First-principles data

Within r2SCAN on HSE06 geometries, Ag on the Hf site in baddeleyite-type hafnium(IV) oxide (charge +2, spin 1/2, about C1 symmetry, nucleus: Hf with 7 O at 2.02 to 2.24 Å, 2.15 Å from the atom with the most spin) (remark: the isotropic part lacks core polarization) is found to have an isotropic ¹⁷⁷Hf hyperfine coupling a of -17.9 MHz and an axial ¹⁷⁷Hf hyperfine coupling b (A∥ = a + 2b) of 0.45 MHz.